Crystal & System & Functional & Remark & Log10 of the uptake rate on Co(0001) over that on SiO2 (150 °C) & Log10 of the uptake rate on Co(0001) over that on SiO2 (250 °C) & Log10 of the uptake rate on Co(0001) over that on SiO2 (350 °C) \\
\hline
bare Co(0001) versus amorphous SiO2 with 4.1 OH per nm² & initial uptake of HfCl4 after the inhibitor butanal (100 Pa; a layer with a one-molecule gap in each cell wherever it stays), precursor at 10 Pa & transition-state theory on rev-vdW-DF2//r2SCAN+rVV10 (no better than guessing on published processes) & this method missed its lab check on sticking probabilities; first steps on ideal surfaces, not a film's selectivity; one patch of a glass that a learned potential made; the slab has a lower form; this approach missed its lab check on selectivity; uptake on Co(0001) is rough & -13.1 & -11.0 & -10.2 \\